We ran LDA on r²SCAN+rVV10 geometries on a shorted capacitor with a tetragonal PbTiO₃ (001) ferroelectric layer (P4mm) on SrRuO₃(001) and under SrVO₃(001), each electrode SrO-terminated at the film (17 cation planes thick, ending in TiO2, cubic perovskite SrRuO3 and cubic perovskite SrVO3 strained to fit the film, abrupt single-domain model, polarized away from the top interface, reached by spontaneous reversal from the opposite polarity) (remark: not checked against measurements; carriers spilled into the film in r2SCAN+rVV10, so barriers and fields reflect a pinned band edge, not the interface) and found that its electric field across the film thickness (negative when opposing the polarisation) is -3.2 MV/cm.
When a T-phase (P4mm) PbTiO₃ (001) layer between two grounded Au (001) contacts (17 cation monolayers, TiO₂ terminal planes, fcc Au metal strained in-plane to the ferroelectric, atomically sharp single-domain model) is calculated with PBEsol on r²SCAN+rVV10 geometries (remark: not checked against measurements; the electrode is strained by up to 5.7%; sensitive to the k-mesh; a band edge is near the Fermi level in r2SCAN+rVV10, so carriers may spill into the film), the electric field across the film thickness (negative when opposing the polarisation) is -2.6 MV/cm.
When the short-circuited Mo(110)/Pca2_1-Hf₀.₅Zr₀.₅O₂(001)/Mo(110) heterostructure (8 cation planes thick, ordered alloy, bcc Mo strained to fit the film, abrupt single-domain model, polarization counted from cubic fluorite, with 1/6 O removed for each outermost cation at its top interface, polarized away from the top interface) is calculated with TASK on r²SCAN+rVV10 geometries (remark: not checked against measurements), the electric field across the film thickness (negative when opposing the polarisation) is -0.7 MV/cm.
We ran RPBE on r²SCAN+rVV10 geometries on the short-circuited Ru(0001)/Pca2_1-Hf₀.₅Zr₀.₅O₂(111)/Ru(0001) heterostructure (6 cation planes thick, ordered alloy, hcp Ru strained to fit the film, abrupt single-domain model, polarization counted from cubic fluorite, with Mg in place of all the outermost cations and 1 O removed for each outermost cation at its top interface, polarized toward the top interface) (remark: not checked against measurements) and found that its electric field across the film thickness (negative when opposing the polarisation) is 3.9 MV/cm.
We ran TASK on r²SCAN+rVV10 geometries on a shorted capacitor of polar (Pca21) Hf0.5Zr0.5O2 (001) between Ta-ended TaN(111) electrodes (8 cation planes thick, ordered alloy, rock-salt TaN strained to fit the film, abrupt single-domain model, polarization counted from cubic fluorite) (remark: not checked against measurements; an electrode reconstructed) and found that its electric field across the film thickness (negative when opposing the polarisation) is 5.3 MV/cm.